Calculated properties

[r²SCAN] tetragonal HfIrAuZn [I4̄m2]: electrons per atom (filled shells, Zn 3d) = 9.9, band centre from the Fermi level (filled shells, Zn 3d) = -7.99 eV
[r2SCAN+rVV10] monoclinic AuTe₂F [Cm] (remark: metallic, and in good metals electrons carry most of the heat): bulk over shear modulus = 2.22, longitudinal sound speed = 2.74 km/s, transverse sound speed = 1.45 km/s, mean sound speed = 1.62 km/s, Debye temperature = 167 K, minimum lattice thermal conductivity = 0.37 W/(m K)
[r²SCAN] triclinic Ag₅Al₃ [P1]: interband ε2 (0.5 eV) = 81, interband ε2 (0.75 eV) = 44, interband ε2 (1 eV) = 35, interband ε2 (1.25 eV) = 31, interband ε2 (1.5 eV) = 28, interband ε2 (2 eV) = 20
[r²SCAN] tetragonal Cr₃FeIr₁₂ [P4/mmm]: states at Fermi level with spin-orbit coupling = 0.81 per eV per atom, cohesive energy with spin-orbit coupling = 5.94 eV/atom
[r²SCAN] orthorhombic SrPtIn₄ [Pmma]: interband ε2 (0.5 eV) = 31, interband ε2 (0.75 eV) = 29, interband ε2 (1 eV) = 39, interband ε2 (1.25 eV) = 45, interband ε2 (1.5 eV) = 48, interband ε2 (2 eV) = 29
[r²SCAN] Ba2NiPd3Sb4 [P-4m2], 121Sb Mössbauer spectrum: mean isomer shift against InSb = 0.20 mm/s
[r²SCAN] orthorhombic YRh₄Ga₂ [Pnma]: plasma frequency = 2.39 eV, rms Fermi velocity = 2.64 ×10⁵ m/s, resistivity times mean free path = 24.6 ×10⁻¹⁶ Ω m², lowest plasma frequency = 2.07 eV, highest plasma frequency = 2.71 eV, resistivity times mean free path along best axis = 19.0 ×10⁻¹⁶ Ω m²
[r²SCAN] hexagonal AgAu₃ [P6₃/mmc]: nearest neighbours (Au–Au) = 2.88 Å, nearest neighbours (Ag–Au) = 2.89 Å
[r2SCAN shifted to the HSE06 gap] monoclinic ZrO2 [P21/c]: refractive index at long wavelengths = 2.12, electronic permittivity = 4.47, refractive index at 589 nm = 2.16, birefringence at long wavelengths = 0.081, birefringence at 589 nm = 0.087, Abbe number = 39; vs experiment: refractive index = 2.13 (monoclinic, at 589 nm), size of the birefringence = 0.07 (baddeleyite, single crystal, at 589 nm); ZrO2 (phase not stated): electronic permittivity = 4.8 (from refractive index squared)
[r2SCAN+rVV10] C7H8CuN4S2 [P-1]: mean Bader basin volume (Cu) = 11.8 Å³, mean Bader basin volume (C) = 9.3 Å³, mean Bader basin volume (N) = 13.5 Å³, mean Bader basin volume (H) = 5.5 Å³, mean Bader basin volume (S) = 29.0 Å³
[r²SCAN] hexagonal LuPdSn [P6̄2m]: volume = 20.8 Å³/atom
[r²SCAN] tetragonal Sr₂Zn₇Si [P4̄m2]: wavelength (dip in reflectance) = 440 nm, reflectance (dip in reflectance) = 49 %
[r2SCAN shifted to the HSE06 gap] monoclinic Na₂SrHgF₈ [P2/m]: refractive index at long wavelengths = 2.10, electronic permittivity = 4.40, refractive index at 589 nm = 1.77, birefringence at long wavelengths = 0.469, birefringence at 589 nm = 0.777, onset of direct absorption at 1 per μm = 1.08 eV
[r²SCAN] CuS [F-43m]: nearest neighbours (Cu–S) = 2.24 Å
[r²SCAN] Sr2P3 [Pnna]: volume = 24.6 Å³/atom
[r²SCAN] orthorhombic BaNi₂Al [Pmmn]: states at the Fermi level per eV per atom of its element (Ba 5d) = 0.29, states at the Fermi level per eV per atom of its element (Ni 3d) = 0.37, states at the Fermi level per eV per atom of its element (Al 3p) = 0.46
[r²SCAN] orthorhombic ZrNb [Pmmn]: mean Bader basin volume (Zr) = 20.0 Å³, mean Bader basin volume (Nb) = 21.2 Å³
[r2SCAN+U] rhombohedral KCoF₆ [R3̄m]: energy of formation = -1.96 eV/atom
[r2SCAN+rVV10] monoclinic La₂Se₃ [P2₁/m]: mean electron mass = 0.57 m_e
[r2SCAN+rVV10] monoclinic RbMgSbS₃ [P2₁/m]: electrons per atom (filled shells, Rb 4p) = 6.0, band centre from the valence band top (filled shells, Rb 4p) = -10.26 eV, electrons per atom (filled shells, Sb 5s) = 1.9, band centre from the valence band top (filled shells, Sb 5s) = -7.69 eV, electrons per atom (filled shells, Sb 5p) = 2.3, electrons per atom (filled shells, S 3p) = 5.0
[r2SCAN+U+rVV10] cubic Cs₂TlCrI₆ [Fm3̄m]: mean electron mass = 4.80 m_e
[r2SCAN+rVV10] rhombohedral BaIn₂Sb₂ [R3̄m]: volume = 35.3 Å³/atom
[r²SCAN] Nd3Ni13B2 [P6/mmm]: energy of formation = -0.34 eV/atom
[r2SCAN+U] monoclinic Mn₃Fe₂O₈ [C2/m]: other spins edge below the valence band top = 0.96 eV, other spins edge above the conduction band bottom = 0.53 eV